Within DFT-r2SCAN, Co2 Sc5 Sn1 (No. 140) is found to have a mean Bader charge (Sc) of 1.38 e, a mean Bader charge (Co) of -2.17 e and a mean Bader charge (Sn) of -2.55 e.
Au2 Ca1 La2 (No. 127) was studied in DFT-r2SCAN, where its mean Bader charge (Ca) equals 0.98 e.
Bi1 Fe1 O1 (No. 13) was studied in r2SCAN+rVV10, where its mean Bader charge (Bi) equals -0.04 e, its mean Bader charge (Fe) equals 1.33 e and its mean Bader charge (O) equals -1.29 e.
Within DFT-r2SCAN, AuBe5-type UPt5 is found to have a mean Bader charge (U) of 1.94 e and a mean Bader charge (Pt) of -0.39 e.
Co4Ni15Al (P4/mmm) was studied in DFT-r2SCAN, where its mean Bader charge (Co) equals 0.24 e, its mean Bader charge (Ni) equals -0.20 e and its mean Bader charge (Al) equals 2.05 e.
Sr3ZnBi (C2/m) was studied in r2SCAN+rVV10, where its mean Bader charge (Sr) equals 1.14 e, its mean Bader charge (Zn) equals -1.37 e and its mean Bader charge (Bi) equals -2.06 e.
C8H5F (P21) was studied in r2SCAN+rVV10, where its mean Bader charge (H) equals 0.09 e.
Ca1 Sr2 (No. 164) was studied in DFT-r2SCAN, where its mean Bader charge (Ca) equals -0.65 e.
Within DFT-r2SCAN, Li2 Mg1 Pa1 S4 (No. 119) is found to have a mean Bader charge (Li) of 0.91 e, a mean Bader charge (Mg) of 1.71 e, a mean Bader charge (Pa) of 2.24 e and a mean Bader charge (S) of -1.44 e.
Within r2SCAN+rVV10, C24H12I4N2 (No. 2) is found to have a mean Bader charge (H) of 0.05 e.
C12H9Cl5FeN3P3 (P21/m) was studied in r2SCAN+rVV10, where its mean Bader charge (H) equals 0.07 e.
Br6 Cu2 U1 (No. 15) was studied in r2SCAN+rVV10, where its mean Bader charge (Cu) equals 0.50 e, its mean Bader charge (U) equals 2.15 e and its mean Bader charge (Br) equals -0.52 e.
Ce3 Nb1 O4 S3 (No. 55) was studied in DFT-r2SCAN, where its mean Bader charge (Ce) equals 2.05 e, its mean Bader charge (Nb) equals 2.61 e, its mean Bader charge (O) equals -1.24 e and its mean Bader charge (S) equals -1.27 e.
K3 Np1 Pu3 Te8 (No. 166) was studied in r2SCAN+rVV10, where its mean Bader charge (K) equals 0.80 e, its mean Bader charge (Np) equals 1.73 e, its mean Bader charge (Pu) equals 1.62 e and its mean Bader charge (Te) equals -1.12 e.
Within DFT-r2SCAN, Al7 La2 Zn1 (No. 115) is found to have a mean Bader charge (Al) of -0.26 e.
Within DFT-r2SCAN, HfZr3 (Imm2) is found to have a mean Bader charge (Zr) of 0.17 e.
Within DFT-r2SCAN, Ca4 La1 Sr2 (No. 156) is found to have a mean Bader charge (Sr) of 0.48 e and a mean Bader charge (La) of -1.07 e.
Cu2 F8 La1 (No. 5) was studied in DFT-r2SCAN, where its mean Bader charge (La) equals 2.42 e, its mean Bader charge (Cu) equals 1.62 e and its mean Bader charge (F) equals -0.71 e.
Ca1 Co2 La2 (No. 65) was studied in DFT-r2SCAN, where its mean Bader charge (Ca) equals 0.36 e.
NiCo3Cr8S16 (Pmm2) was studied in DFT-r2SCAN, where its mean Bader charge (Ni) equals 0.82 e, its mean Bader charge (Co) equals 0.95 e, its mean Bader charge (Cr) equals 1.41 e and its mean Bader charge (S) equals -0.94 e.
Within DFT-r2SCAN, Fe1 Rh3 Sc4 (No. 139) is found to have a mean Bader charge (Sc) of 1.53 e, a mean Bader charge (Fe) of -0.93 e and a mean Bader charge (Rh) of -1.72 e.
Within r2SCAN+rVV10, C16H13N3O5 (No. 4) is found to have a mean Bader charge (C) of 0.17 e, a mean Bader charge (H) of 0.07 e and a mean Bader charge (N) of -0.14 e.
Within r2SCAN+rVV10, C13H14FNO2S2Si (No. 2) is found to have a mean Bader charge (H) of 0.04 e and a mean Bader charge (C) of -0.15 e.
Within r2SCAN+rVV10, Rb4U3S10 (Cmmm) is found to have a mean Bader charge (Rb) of 0.84 e, a mean Bader charge (U) of 2.16 e and a mean Bader charge (S) of -0.99 e.